First-principles data

| Formula | Space group | System | Functional | Remark | Result |
|---|---|---|---|---|---|
| α-zirconium | - | - | PBEsol | - | product of resistivity and electron mean free path along the c direction 9.236 10⁻¹⁶ Ω m² |
| Pt5NiGe3Si | Amm2 | -3% uniaxial strain along [100], other dimensions held | PBEsol | - | mean nearest-neighbour (NN) spacing 2.430 Å; shortest Ge–neighbor distance in the first coordination shell 2.424 Å; longest Ge bond length in the first coordination shell 2.616 Å |
| Ag9Au5 | P3m1 | - | vdW-DF-C09 | - | calculated Eg 0.00 eV |
| BiCo2Ti | Fm-3m | - | r2SCAN | doubtful: the cell is unstable against strain in DFT | bulk modulus 138 GPa |
| PtPdGeSi | Pm | +0.5% biaxial strain in the (001) plane | PBEsol | - | lattice parameter a 5.718 Å; unit-cell edge length b 3.582 Å; cell length c 6.041 Å; ρ_calc 10.80 g/cc; mean nearest-neighbour (NN) spacing 2.463 Å; shortest Si–neighbor distance in the first coordination shell 2.410 Å |
| InCu2ScO4 | C2/m | -0.75% uniaxial strain along [001] | PBEsol | doubtful | hole eff. mass (directional harmonic avg.) 3.406 m0 |
| TaFeN2 | P-6m2 | - | PET-OMat-S (machine-learned potential) | - | Voigt–Reuss–Hill shear modulus 73.48 GPa; aggregate Young's modulus Y (VRH) 201.6 GPa; C11 510.4 GPa; C12 178.2 GPa; C13 105.8 GPa; C33 556.0 GPa |
| Mn3Sb | Pm-3m | - | SevenNet-l3i5 (machine-learned potential) | - | polycrystalline P-wave velocity 5.990 km/s; transverse elastic wave velocity in the polycrystal 3.224 km/s; ΘD (elastic) 446.2 K |